DFT results

- Cu3Te2 in R32, rhombohedral: MS-B86bl mean atomic volume 19.3 Å^3/atom
- LiAgIn2Se3S in P1, triclinic: HSE06 average distance from Se to its 4 nearest neighbors 2.610 angstrom
- TiRuGe in P-6m2, hexagonal: r2SCAN formation energy per atom -0.52 eV/atom
- HfMn3CuZn in R3m, rhombohedral: N12 formation energy per atom -0.07 eV/atom
- SiGe3O8 in P1, triclinic: rigid-ion Morse (force field) maximum phonon frequency at Γ (simulation cell) 1103 cm^-1
- PdAg2Br6 in P-31m, trigonal: WC (remark: without LO-TO splitting) maximum zone-center phonon frequency (no LO-TO splitting) 208 cm^-1
- Sr2Ag2AsPO8 in Amm2, orthorhombic: TPSS (remark: doubtful: it includes the strain energy of another functional's geometry) energy of mixing ΔE_mix (reference states: SrAgAsO4 and SrAgPO4, both in space group Cmcm) 4.077 meV atom⁻¹
- HfW2VC4 in P4/mmm: HISS density of electronic states g(E) within roughly 0.2 eV on either side of the Fermi level 0.321 states/eV per atom
- tin(IV) selenide (SnSe2) in I4/mmm, tetragonal: r2SCAN+rVV10 (remark: without LO-TO splitting) maximum zone-center phonon frequency (no LO-TO splitting) 146 cm^-1
- Sr2Ga2Si2PN5 in P1, on the lattice of Sr2Al2Si2PN5: HSE06 calculated electronic band gap 3.67 eV
- Ru2RhNiAl4 in Pmm2, orthorhombic, -3% uniaxial deformation along [100], cell otherwise fixed: r2SCAN+SOC calculated electronic band gap 0.00 eV
- LiZnSn in F-43m, cubic: SCAN+rVV10 mean atomic volume 18.6 Å^3/atom
- LaPtSb in F-43m, cubic: r2SCAN formation energy per atom -1.31 eV/atom
- Pb4Sn2SeSTe4 in C2, monoclinic: HSE06 crystallographic density D_x 7.339 g/cc, average distance from each atom to its closest neighbor 3.032 angstrom, a-axis length 7.740 angstrom, length of lattice vector b 13.55 angstrom, unit-cell parameter c 7.739 angstrom, lattice angle β of the conventional cell 109.8 deg
- HfZrTa2Si2 in I4mm, tetragonal: PBEsol bulk modulus B 168 GPa
- CaCl4 in P-1, triclinic: DD-PBE0 calculated electronic band gap 5.01 eV
- Lu2In2Se5S in Cm, monoclinic: rVV10 arithmetic mean of the Voigt and Reuss shear moduli 16.58 GPa, aggregate Young's modulus Y (VRH) 43.27 GPa, ν (Hill average) 0.305, directionally averaged hole effective mass (harmonic mean) 0.308 m₀
- Cd2OS in P3m1, at 0.5 GPa: r2SCAN mean atomic volume 20.4 Å^3/atom
- Cd2Be3S3Se2 in Imm2, orthorhombic: HSE06 calculated electronic band gap 2.77 eV
- cubic stannic oxide in Pa-3, cubic, +1.5% shear, axes [110] and [001]: PBEsol elastic strain energy 0.862 meV atom⁻¹, shearing stress 1.652 GPa
- LiCdInSe3 in Cm: r2SCAN electron effective mass 0.18 m₀
- NbWMo2 in P4/mmm, tetragonal: mBEEF density of electronic states g(E) within roughly 0.2 eV on either side of the Fermi level 0.477 states/eV per atom, Fermi-surface average of v_F 7.519 10⁵ m/s
- NaRuF6 in R-3, rhombohedral: PBEsol (remark: doubtful: it relaxed to a cell whose proportions differ from the given one's by over 8%) electron effective mass 6.64 m₀
- In2Sb2S3Se3 in R3m, rhombohedral: HSE06+D3(BJ) calculated electronic band gap 1.23 eV